Computed values

Calculations on a free-standing (011) slab of nonpolar orthorhombic (Pbcn) ZrO2 with 7 cation layers (indexed on a 5.0 × 5.6 × 5.2 Å cell, bare) with HSE06 on r2SCAN+rVV10 geometries (remark: not checked against measurements; the Pbcn crystal isn't quite a minimum; the film left that phase as it relaxed, and what it became depends on the search) yield a surface excess energy per unit area relative to the parent crystal, averaged over both sides of 1.530 J m-2, an energy with respect to the bulk monoclinic (P21/c) phase of 636.4 meV per cation and a magnitude of the vacuum potential step across the slab of 0.00 eV.

With LDA on r2SCAN+rVV10 geometries, we obtain for a free-standing HfO2 slab (parent phase: polar orthorhombic Pca21, orientation: (001), cation layers: 6) (polar axis c, at -1.5% biaxial strain, bare, faces named by its polarization as cut) (remark: not checked against measurements; the film left that phase as it relaxed, and what it became depends on the search) a (E_slab − N·E_bulk)/(2A), with E_bulk at the same strain as the slab of 1.858 J m-2, an E − E_bulk(monoclinic P21/c, unstrained) of 541.1 meV per cation and a vacuum level on the side the polarization points toward minus that on the opposite side of 0.00 eV.

With LDA on r2SCAN+rVV10 geometries, we obtain for a free-standing Hf0.5Zr0.5O2 slab (parent phase: polar orthorhombic Pca21, orientation: (011), cation layers: 8) (polar axis c, Hf and Zr in alternate planes, bare, faces named by its polarization as cut) (remark: not checked against measurements; the film left that phase as it relaxed, and what it became depends on the search) a surface excess energy per unit area relative to the parent crystal, averaged over both sides of 1.529 J m-2, an energy with respect to the bulk monoclinic (P21/c) phase of 490.4 meV per cation and a vacuum level on the side the polarization points toward minus that on the opposite side of 0.00 eV.